Calculated properties

When InPS4 (I-4) is calculated with BLYP, the formation energy per atom is -0.36 eV atom⁻¹.